Calculated properties

NbRu3 in I4/mmm, Ir substituting for Ru (site 2 of 2), 1 in 24
functional: HSE06
substitution energy: -0.9 eV

LaYO3 in P-6m2, #187, As dopant on an O site, 1/18 substitution
functional: r2SCAN
substitution energy: 7.0 eV

tetradymite-type Sb2SeTe2 in R-3m, Al substituting for Sb, 1 in 14
functional: LDA
remark: doubtful: it includes the strain energy of another functional's geometry
substitution energy: -0.8 eV

MgScInS4 in Imma, #74, Se dopant on a S site (next to 1 In, 2 Mg and 1 Sc), 1/16 substitution
functional: HSE06
remark: doubtful: it includes the strain energy of another functional's geometry
substitution energy: 0.4 eV

MnFeCo3Ni3 in Pmmm, #47, Mg dopant on a Mn site, 1/4 substitution
functional: PBEsol
substitution energy: 0.5 eV

D03 Mn3Si, Sb dopant on a Mn site (next to 8 Mn), 1/24 substitution
functional: PET-OMat-S (machine-learned potential)
substitution energy: 2.3 eV

NiAs-type AlAs in P63/mmc, #194, Zr dopant on an Al site, 1/18 substitution
functional: PBEsol
substitution energy: -1.3 eV

Ca3Ni2Sn4 in C2/m, Ga substituting for Sn (9-fold site), 1 in 16
functional: OFR2
remark: doubtful: it includes the strain energy of another functional's geometry
substitution energy: 0.0 eV

Pd2AuZn in P4/mmm, #123, Cu dopant on an Au site, 1/8 substitution
functional: SG4
substitution energy: 0.2 eV

IrPtNi2Al4 in Cm, #8, Pd dopant on a Ni site (next to 8 Al, 4 Ir, 1 Ni and 1 Pt), 1/8 substitution
functional: vdW-DF-C09
remark: doubtful: it includes the strain energy of another functional's geometry
substitution energy: -0.3 eV

double perovskite Ba2MgMoO6, Zn dopant on a Mg site, 1/4 substitution
functional: BLYP
remark: doubtful: it includes the strain energy of another functional's geometry
substitution energy: 2.9 eV

eulytite (Bi4Si3O12), Cr dopant on a Si site, 1/6 substitution
functional: PBEsol
remark: doubtful: two programs disagree under PBEsol
substitution energy: 3.6 eV

BaSrPdAl in R3m, #160, Zn dopant on an Al site, 1/7 substitution
functional: r2SCAN
substitution energy: 0.1 eV

Sr4PSe2 in Cmcm, #63, As dopant on a P site, 1/6 substitution
functional: HSE06
substitution energy: -0.3 eV

NbTe4 in C2/c, Co substituting for Nb, 1 in 6
functional: PET-OMat-S (machine-learned potential)
substitution energy: 2.6 eV

HgP2 in Cm, #8, Sb dopant on a P site (site 2 of 2), 1/24 substitution
functional: rVV10
substitution energy: 0.4 eV

AlB2-type ZrB2 in P6/mmm, #191, vanadium dopant on a Zr site, 1/8 substitution
functional: r²SCAN+SOC
substitution energy: 1.8 eV

In3PAs2 in P21, Sn substituting for In (site 2 of 3), 1 in 12
functional: PET-MAD-S 1.6+D3(BJ) (machine-learned potential)
substitution energy: 0.6 eV

TiPdPb in F-43m, #216, Al dopant on a Pb site, 1/8 substitution
functional: LDA
remark: doubtful: it includes the strain energy of another functional's geometry
substitution energy: -0.3 eV

Heusler TiCo2Al, Rh dopant on a Co site, 1/16 substitution
functional: r²SCAN+rVV10
substitution energy: -0.9 eV

In4Ga3P7 in R3m, #160, Si dopant on a P site (site 7 of 7), 1/21 substitution
functional: PBEsol
remark: doubtful: it relaxed to a cell whose proportions differ from the given one's by over 8%
substitution energy: 1.6 eV

BaCu2SnSe4 in Ama2, #40, Ga dopant on a Sn site, 1/4 substitution
functional: HSE06
remark: doubtful: it includes the strain energy of another functional's geometry
substitution energy: 0.1 eV

In6P2AsSb3 in Pm, Te substituting for Sb (site 3 of 3), 1 in 6
functional: r2SCAN
remark: doubtful
substitution energy: 0.0 eV

TiAl3-type TaPd3, Sc dopant on a Pd site (site 1 of 2), 1/27 substitution
functional: TM
remark: doubtful: it includes the strain energy of another functional's geometry
substitution energy: 0.9 eV